AlBN2 (space group P3m1) was studied in HSE06, where its calculated Eg^dir equals 6.482 eV. trigonal TiNb2C3 (space group P-3m1, #164) was studied in PBEsol, where its DOS near EF (about ±0.2 eV) equals 0.334 states/eV per atom, its isotropic shear modulus μ (Hill approximation) equals 211.0 GPa, its isotropic Young's modulus in the Voigt–Reuss–Hill (VRH) scheme equals 513.2 GPa, its c11 equals 577.5 GPa, its c12 equals 150.1 GPa and its c13 equals 180.6 GPa. rock-salt MgS (space group Fm-3m) (-1% biaxial strain in the (001) plane) was studied in PET-OMat-S (machine-learned potential), where its elastic strain energy equals 1.790 meV/atom and its mean in-plane normal stress in the tension-positive convention equals -1.646 GPa. Within PET-OMAD-S (machine-learned potential), B20 PtAl is found to have a volume of 14 Å³ per atom. Zr (space group Fm-3m) was studied in PBEsol, where its crystal density equals 6.801 g/cm³, its mean nearest-neighbour distance equals 3.158 Å, its cell length a equals 4.466 Å and its average distance from the Zr site to its 12 nearest neighbors equals 3.158 Å. In experiments on Zr (P63/mmc), the density is 6.44 g/cm³ (298 K). Within PBE, GeO2 (space group I41/amd) is found to have a calculated Eg^dir of 2.578 eV. Experiment gives GeO2 (rutile, P42/mnm) an optical gap of 5.35 eV (direct-allowed transition). Ni2Ga3 (space group P-3m1) (+1% biaxial strain in the (0001) plane) was studied in r2SCAN (remark: doubtful), where its elastic strain energy equals 2.529 meV/atom. zinc-blende ZnS was studied in PBE, where its directional harmonic mean hole mass ⟨1/mh*⟩⁻¹ equals 0.372 m_e. As measured, it has a hole mass of 0.59 m_e (zincblende, 300 K).